Simulation summary

Within r²SCAN+D3(BJ), a two-dimensional crystal of Bi6Te5SSe3 (remark: doubtful: it includes the strain energy of another functional's geometry) is found to have a ΔE_mix vs. isostructural 2D Bi2Te2Se and 2D Bi2S2Se of 11.76 meV atom⁻¹.